1. Ir1 Mo1 V2 (space group Fm-3m, No. 225), zirconium substituting for vanadium, site fraction 1/16: DFT (PBEsol) D(E) averaged from about 0.4 eV below to about 0.4 eV above EF 1.100 states/eV per atom
2. Bi2 Pd4 Sr1, (001) thin film, thickness: approx. 11 Å, indexing: ordered cell, substitution: As for outermost Bi: N12 work function 3.50 eV
3. Cs1 H1 Se1, (100) thin film, thickness: approx. 10 Å, indexing: ordered cell, substitution: Tl for outermost Cs: PBEsol+D3(BJ) VBM depth below vacuum 4.68 eV
4. Au1 Na1 Se2 (space group P2_1/c, No. 14), (0 1 0) facet, t_film = 4.2 Å: DFT (PBEsol) conduction band minimum below the vacuum level 3.63 eV
5. CaIn2SnTe4 (space group P2/m), neutral Te interstitial, 32-atom cell: DFT-LDA D(E) averaged from about 0.4 eV below to about 0.4 eV above EF 0.388 states/eV per atom
6. Sc4ZnC2Bi (space group P-6m2), (11-20) surface, 6.7 Å film: HSE06 hybrid DFT (remark: doubtful: it includes the strain energy of another functional's geometry) surface energy σ 1.22 J/m^2
7. Ni6 Sc2 Si1, (0001) thin film, thickness: approx. 11 Å, indexing: ordered cell, substitution: Pt for outermost Ni: DFT (PBEsol) D(E) averaged from about 0.2 eV below to about 0.2 eV above EF 0.460 states/eV per atom
8. O8 Si1 Sn6 (space group F-43m, No. 216), manganese substituting for tin, 16.7% Mn-doped: HSE06 hybrid DFT average of the 2 shortest interatomic distances from the doping site 1.982 angstrom, atomic volume change ΔΩ/Ω0 -5.251 %
9. Al4 Ga1 Rh1 Sc1 (space group P4/mmm, No. 123): rev-vdW-DF2 D(E) averaged from about 0.4 eV below to about 0.4 eV above EF 0.292 states/eV per atom
10. PtSnSe (space group Pca21): HSE06 hybrid DFT E_form -0.71 eV/atom
11. Ge8 S1 Se1 Sn4 Te10 (space group Cm, No. 8): DFT (PBEsol) Se–neighbour distance averaged over the 6 closest atoms 2.914 angstrom, S–neighbour distance averaged over the 6 closest atoms 2.867 angstrom
12. As2 Ir2 Sr1 (space group I4/mmm, No. 139), (1 0 0) facet, t_film = 6.1 Å: r2SCAN meta-GGA nearest-neighbor distance averaged over all atoms 2.594 angstrom, film thickness t from the outermost nuclear positions 4.517 angstrom, shortest nearest-neighbor distance 2.355 angstrom
13. Nb1 S3 Te1 W1 (space group Pmm2, No. 25), gallium substituting for tungsten (10-fold site), site fraction 1/4: r2SCAN+rVV10 a 3.309 angstrom, b 13.53 angstrom, c-axis length 5.641 angstrom, average of the 2 shortest interatomic distances from the doping site 2.360 angstrom, atomic volume change ΔΩ/Ω0 0.896 %
14. open-framework Si (Si24) (space group Cmcm), Ag substituting for Si (site 1 of 3), 2.78% Ag: TPSS largest local spin magnetic moment μ_spin 0.093 μ_B
15. Cl4 I1 Rb5 (space group C2/m, No. 12), (1 0 0) facet, t_film = 6.8 Å: HSE12s (remark: doubtful: it includes the strain energy of another functional's geometry) surface energy σ 0.30 J/m^2
16. BaIrNiAs2 (space group I-4m2), (100) surface, 10.0 Å film: r2SCAN meta-GGA surface energy σ 0.74 J/m^2
17. Ag1 Al1 S4 Si1 (space group I-4, No. 82), gallium substituting for aluminum, site fraction 1/5: WC (remark: doubtful: it includes the strain energy of another functional's geometry) substitutional energy 0.96 eV
18. Co3 Fe1 Sc2 (space group P6_3/mmc, No. 194), (10-10) facet, t_film = 12.6 Å: PET-OMat-S (machine-learned potential) surface energy σ 1.78 J/m^2
19. ε-FeSi (space group P2_13, No. 198), nickel substituting for iron, site fraction 1/16: MN15 calculated widest band gap in the vicinity of the Fermi level 2.468 eV, calculated energy of the lowest unoccupied state relative to the highest occupied state 2.468 eV, total spin moment per cell 2 μ_B, largest local spin magnetic moment μ_spin 0.689 μ_B [lab value: undoped FeSi (ε, B20, P213): band gap = 0.06 eV]
20. Sr2RuCuO6 (space group I4/m): r2SCAN meta-GGA (remark: doubtful: it relaxed to a cell whose proportions differ from the given one's by over 8%) lowest zone-center optical phonon frequency (negative if imaginary) 78.64 cm^-1
21. As1 Fe1 Te1 (space group P2_1/c, No. 14), (0 1 0) facet, t_film = 12.1 Å: DFT-LDA conduction band minimum below the vacuum level 4.94 eV
22. wurtzite-kesterite Ag2ZnSiS4, arsenic substituting for sulfur (site 2 of 4), site fraction 1/16: DFT-LDA total spin moment per cell 1 μ_B, largest local spin magnetic moment μ_spin 0.481 μ_B
23. In1 S3 Si1 (space group P-31m, No. 162), atomically thin sheet, 3-layer slab: HSE06+D3 conduction band minimum below the vacuum level 4.29 eV
24. As2 Co1 Cr1 (space group Pmn2_1, No. 31), (1 0 0) facet, t_film = 5.2 Å: r2SCAN meta-GGA net magnetic moment μ 1.02 μB/atom
25. Hg1 Si1 Te4 Tl2 (space group I-42m, No. 121), neutral missing mercury atom, cell size N_atoms = 32: r2SCAN meta-GGA (remark: doubtful: the moment doesn't fit the electron count, so bands are partly filled on this k-mesh) total spin moment per cell 1.177 μ_B, largest local spin magnetic moment μ_spin 0.119 μ_B
26. Ca1 Ge3 V1 (space group P6_3/mmc, No. 194), (11-20) facet, t_film = 9.2 Å: r2SCAN meta-GGA nearest-neighbor distance averaged over all atoms 2.617 angstrom, film thickness t from the outermost nuclear positions 8.785 angstrom, shortest nearest-neighbor distance 2.479 angstrom
27. Mo1 N1 Ti1 (space group I4_1md, No. 109), (1 1 0) facet, t_film = 7.4 Å: DFT-LDA (remark: doubtful: it includes the strain energy of another functional's geometry) surface energy σ 3.11 J/m^2
28. Bi2 La3 S1 (space group P-3m1, No. 164): r2SCAN meta-GGA D(E) averaged from about 0.4 eV below to about 0.4 eV above EF 0.355 states/eV per atom
29. Nb3 Re1 Se8, atomically thin sheet: DFT (PBEsol) D(E) averaged from about 0.4 eV below to about 0.4 eV above EF 0.448 states/eV per atom, spin polarisation in the vicinity of the Fermi level 0.43 %, largest local spin magnetic moment μ_spin 0.036 μ_B
30. Pb1 Se1 (space group P-3m1, No. 164): M06-SX calculated energy of the lowest unoccupied state relative to the highest occupied state 0.189 eV
31. Mo1 Nb4 Ta4, (110) thin film, thickness: approx. 14 Å, indexing: ordered cell, substitution: Ti for outermost Nb: DFT (PBEsol) calculated VBM–CBM gap 0.00 eV
32. Pb4 S1 Sn1 Te4 (space group Cm, No. 8): vdW-DF3-opt2 (remark: doubtful) direction-averaged hole mass mh (harmonic mean) 0.091 m₀